crystal; space group; case; functional; remark; calculated band gap [eV]; lab value
rhombohedral GaAlSrB2O7; No. 146; (0001) plane strained biaxially by -3%; r²SCAN0; -; 7.21; -
orthorhombic Al3BP3Sb; No. 25; using the Al3BP3As cell parameters; HSE03+SOC; -; 0.00; -
Ta2O5; C2/m; -; HISS+SOC; doubtful: a label or description may not fit the structure that was computed; 5.50; Ta2O5 (phase not stated): band gap = 4.2 eV (300 K)
tetragonal Ga5ZnSc; No. 123; -; HISS; -; 0.00; -
tetragonal ZnAg2Br4; No. 82; -; r²SCANh; -; 3.15; -
SrCaAuSb; F-43m; on the lattice of SrCaAuBi; HSE06; -; 0.68; -
rhombohedral Mg2BaSb2O8; No. 148; using the BaMg2As2O8 cell parameters; DD-RSH-CAM+SOC; -; 5.92; -
orthorhombic AlBP2; No. 31; -; GW (G₀W₀@r²SCAN); -; 1.45; -